Computed values

Within DFT (r2SCAN), a free-standing 0.94 nm diameter [100] nanowire of Al3Zr (I4/mmm) (D023 structure, 16 atoms per repeat, as Al12Zr4) (remark: magnetic here, unlike the bulk, perhaps spuriously; its moments gain little, and may vanish with more k-points) is found to have a g(EF), electronic density of states per atom at the Fermi level of 0.540 states/(eV atom).
A free-standing 1.76 nm thick (100) film of TaN (Fm-3m) (8 atomic layers) was studied in PBEsol on rescaled r2SCAN geometries, where its g(EF), electronic density of states per atom at the Fermi level equals 0.392 states/(eV atom).
An isolated [2-1-10] nanowire with a diameter of 0.49 nm, made of Pt₂Al₃ intermetallic (P-3m1, trigonal) (5-atom Al₃Pt₂ repeat unit) was studied in PBEsol + non-self-consistent spin-orbit coupling on rescaled r2SCAN geometries (remark: partly reconstructed from the ideal cut), where its g(EF), electronic density of states per atom at the Fermi level equals 0.356 states/(eV atom).
Within PBEsol + non-self-consistent spin-orbit coupling on rescaled r2SCAN geometries, a free-standing 1.75 nm thick (0001) film of TaSi2 (P6222) (8 atomic layers) is found to have a g(EF), electronic density of states per atom at the Fermi level of 0.611 states/(eV atom).
Within r2SCAN on PBEsol geometries, random substitution of silicon by aluminum in nickel disilicide (NiSi₂) (Fm-3m, cubic) (2.9 defects per 100 lattice sites, i.e. 4% of the Si sublattice) is found to have a g(EF), electronic density of states per atom at the Fermi level of 0.24 states/(eV atom).
Within LDA on PBEsol geometries, random substitution of titanium by rhodium in titanium disilicide (TiSi₂) (Fddd, orthorhombic) (2.9 defects per 100 lattice sites, i.e. 9% of the Ti sublattice) is found to have a g(EF), electronic density of states per atom at the Fermi level of 0.35 states/(eV atom).
Within DFT (PBEsol), random substitution of silicon by nickel in dinickel silicide (Ni₂Si) (Pnma, orthorhombic) (defect site fraction 6.2/100 overall, 19% on Si sites, spin-polarized with FM initial guess) is found to have a g(EF), electronic density of states per atom at the Fermi level of 0.61 states/(eV atom).
Within LDA on PBEsol geometries, disorder due to antisite defects in iron disilicide (FeSi₂) (P4/mmm, tetragonal) (Bragg–Williams order parameter 0.74, with 1 for perfect order and 0 for complete disorder, initialized ferromagnetically) (remark: not fully relaxed) is found to have a g(EF), electronic density of states per atom at the Fermi level of 0.46 states/(eV atom) and an energy per atom relative to the perfect crystal of 0.208 eV per atom.
Random substitution of molybdenum by zinc in molybdenum (Mo) (Im-3m, cubic) (3.0 defects per 100 lattice sites) was studied in r2SCAN on PBEsol geometries, where its g(EF), electronic density of states per atom at the Fermi level equals 0.53 states/(eV atom).
Within LDA on PBEsol geometries, random substitution of copper by nickel in copper dialuminide (CuAl₂) (I4/mcm, tetragonal) (24.8 defects per 100 lattice sites, i.e. 74% of the Cu sublattice) is found to have a g(EF), electronic density of states per atom at the Fermi level of 0.40 states/(eV atom).
Random substitution of rhodium by gallium in elemental rhodium (Rh) (Fm-3m, cubic) (12.0 defects per 100 lattice sites) was studied in LDA on PBEsol geometries, where its g(EF), electronic density of states per atom at the Fermi level equals 1.2 states/(eV atom).
Within PBEsol on rescaled r2SCAN geometries, a freestanding 1.29-nm-thick (001)-oriented thin film of diplatinum silicide (Pt₂Si) (I4/mmm, tetragonal) (9-layer slab, Si-terminated on both sides) is found to have a g(EF), electronic density of states per atom at the Fermi level of 0.299 states/(eV atom).
A freestanding 1.06-nm-thick (110)-oriented thin film of gold dialuminide (AuAl₂) (Fm-3m, cubic) (number of atomic layers N = 5) was studied in PBEsol on rescaled r2SCAN geometries, where its g(EF), electronic density of states per atom at the Fermi level equals 0.403 states/(eV atom).
An isolated [100] nanowire with a diameter of 0.57 nm, made of ditungsten nitride (W₂N) (I4₁/amd, tetragonal) (9-atom W₆N₃ repeat unit) was studied in DFT (r2SCAN) (remark: partly reconstructed from the ideal cut; magnetic here, unlike the bulk, perhaps spuriously), where its Fermi-level density of states D(EF) after broadening (EF lying in the energy gap) equals 0.0426 states/(eV atom).
A free-standing 2.96 nm thick (101) film of Al3Hf (I4/mmm) (D022 structure, 33 atomic layers, both faces Al-terminated and cut 0.90 Å above the next Al layer) was studied in PBEsol on rescaled r2SCAN geometries (remark: partly reconstructed from the ideal cut), where its g(EF), electronic density of states per atom at the Fermi level equals 0.298 states/(eV atom).
amorphous W₃₀Si₄₅N₂₅ (a-W₃₀Si₄₅N₂₅) (prepared by the melt-quenching technique) was studied in LDA on PBEsol geometries (remark: not fully relaxed; a learned potential made the glass), where its electronic DOS N(εF) per atom equals 0.33 states/(eV atom).
Randomly placed Zr atoms on Al sites in NiAl (Pm-3m) (6.1 per 100 lattice sites, or 12% of the Al sites) was studied in LDA on PBEsol geometries, where its g(EF), electronic density of states per atom at the Fermi level equals 0.43 states/(eV atom).
An isolated [001] nanowire with a diameter of 0.59 nm, made of zirconium disilicide (ZrSi₂) (Cmcm, orthorhombic) (6-atom Zr₂Si₄ repeat unit) was studied in PBEsol on rescaled r2SCAN geometries, where its g(EF), electronic density of states per atom at the Fermi level equals 1.10 states/(eV atom).
Within LDA on PBEsol geometries, amorphous Ni₅₄Al₃₆O₁₀ (a-Ni₅₄Al₃₆O₁₀) (prepared by the melt-quenching technique) (remark: its elements have begun to separate, so it may depend on the cell's size; a learned potential made the glass) is found to have an electronic DOS N(εF) per atom of 0.56 states/(eV atom).
Within RPBE on rescaled r2SCAN geometries, a freestanding 1.17-nm-thick (001)-oriented thin film of tantalum monoarsenide (TaAs) (I4₁md, tetragonal) (8-atomic-layer slab, asymmetric termination, ordered O adsorption on the Ta-terminated top side at a coverage of 8.4 × 10¹⁴ atoms/cm²) is found to have a N(EF) per atom of the conductor of 0.267 states/(eV atom).
Within r2SCAN on PBEsol geometries, randomly placed Ir atoms on Ni sites in NiSi (Pnma) (3.1 per 100 lattice sites, or 6% of the Ni sites) is found to have a g(EF), electronic density of states per atom at the Fermi level of 0.26 states/(eV atom).
Random substitution of tantalum by zirconium in elemental tantalum (Ta) (Im-3m, cubic) (3.0 defects per 100 lattice sites) was studied in r2SCAN on PBEsol geometries, where its g(EF), electronic density of states per atom at the Fermi level equals 1.2 states/(eV atom).
A free-standing 1.13 nm thick (101) film of Al3Ti (I4/mmm) (D022 structure, 13 atomic layers, both faces Al-terminated and cut 0.87 Å above the next Al layer) was studied in DFT (r2SCAN), where its g(EF), electronic density of states per atom at the Fermi level equals 0.367 states/(eV atom).
Within DFT (PBEsol), disorder due to antisite defects in Ru₂Al₃ intermetallic (I4/mmm, tetragonal) (Bragg–Williams order parameter 0.90, with 1 for perfect order and 0 for complete disorder, initialized ferromagnetically) (remark: relaxed without spin) is found to have a g(EF), electronic density of states per atom at the Fermi level of 0.34 states/(eV atom) and an energy per atom relative to the perfect crystal of 0.082 eV per atom.